r²SCAN and HSE06 gives BaIrF6 (R-3) a maximum polar LO phonon wavenumber of 615 1/cm. r²SCAN+U and HSE06 predicts that SrFe2O4 (P21/c) has a maximum polar LO phonon wavenumber of 787 1/cm. DFT-r2SCAN gives orthorhombic KSCN a maximum polar LO phonon wavenumber of 2099 1/cm. DFT-r2SCAN predicts that SrScS2F (P4/mmm) has a maximum polar LO phonon wavenumber of 555 1/cm. DFT-r2SCAN gives Y6UO12 (R-3) a maximum polar LO phonon wavenumber of 670 1/cm. r²SCAN+U and HSE06 gives Bi12FeO20 (I222) a maximum polar LO phonon wavenumber of 650 1/cm. r²SCAN and r²SCAN+rVV10 gives Cs3Bi2Cl9 (P-3m1) a maximum polar LO phonon wavenumber of 290 1/cm. DFT-r2SCAN gives Sr4Al6O12S (I-43m) a maximum polar LO phonon wavenumber of 927 1/cm. r²SCAN+U and HSE06 predicts that MgNi2O3 (Immm) has a maximum polar LO phonon wavenumber of 640 1/cm. DFT-r2SCAN gives SrSi2O5 (Cmce) a maximum polar LO phonon wavenumber of 1123 1/cm. r²SCAN and HSE06 gives YCu3(OH)6Cl3 (P-3m1) a maximum polar LO phonon wavenumber of 3599 1/cm. DFT-r2SCAN gives In4Sn3O12 (P-1) a maximum polar LO phonon wavenumber of 714 1/cm. DFT-r2SCAN predicts that BaCdPF (P4/nmm) has a maximum polar LO phonon wavenumber of 338 1/cm. DFT-PBEsol predicts that Gd2O3 (Ia-3) has a maximum polar LO phonon wavenumber of 568 1/cm. DFT-r2SCAN gives Ag3PtF7 (Cm) a maximum polar LO phonon wavenumber of 588 1/cm. r²SCAN and r²SCAN+rVV10 gives K2Au2SnS4 (P-1) a maximum polar LO phonon wavenumber of 372 1/cm.